r²SCAN predicts that PbHgSe (Cmme) (wavelength: 633, thickness: 10) has a least plasma energy over polarisations of 2.59 eV, a ratio of the second-greatest to the greatest of the three principal plasma energies of 0.92, a reflectance at 633 nm of 49 %, a plasmonic quality −ε1/ε2 at 633 nm of 0.00, a lightness L* of 77 and a redness a* of -1.
r²SCAN gives FeIr5Al6 (Cmmm) (wavelength: 633, thickness: 10) a least plasma energy over polarisations of 4.93 eV, a ratio of the second-greatest to the greatest of the three principal plasma energies of 0.99, a reflectance at 633 nm of 45 %, a plasmonic quality −ε1/ε2 at 633 nm of 0.00, a lightness L* of 71 and a redness a* of 1.
PBEsol predicts that SrHf3N4 (P63/mmc) (wavelength: 633, thickness: 10) has a least plasma energy over polarisations of 4.31 eV, a ratio of the second-greatest to the greatest of the three principal plasma energies of 1, a width of the clear window above the lowest plasmon of 0.16 eV, a reflectance at 633 nm of 81 %, a plasmonic quality −ε1/ε2 at 633 nm of 2.53 and a lightness L* of 69.
r²SCAN predicts that Ta4CN (C2/m) (wavelength: 633, thickness: 10) has a least plasma energy over polarisations of 5.26 eV, a ratio of the second-greatest to the greatest of the three principal plasma energies of 0.90, a reflectance at 633 nm of 53 %, a plasmonic quality −ε1/ε2 at 633 nm of 0.00, a lightness L* of 77 and a redness a* of 0.00.
r²SCAN+rVV10 predicts that NaHf3S6 (C2/m) (wavelength: 633, thickness: 10) has a least plasma energy over polarisations of 0.89 eV, a ratio of the second-greatest to the greatest of the three principal plasma energies of 0.99, a width of the clear window above the lowest plasmon of 1.27 eV, a reflectance at 633 nm of 18 %, a plasmonic quality −ε1/ε2 at 633 nm of 0.00 and a lightness L* of 54.
PBEsol predicts that Bi2Ru2O7 pyrochlore (wavelength: 633, thickness: 10) has a least plasma energy over polarisations of 1.04 eV, a ratio of the second-greatest to the greatest of the three principal plasma energies of 1, a width of the clear window above the lowest plasmon of 0.08 eV, a reflectance at 633 nm of 27 %, a plasmonic quality −ε1/ε2 at 633 nm of 0.37 and a lightness L* of 43.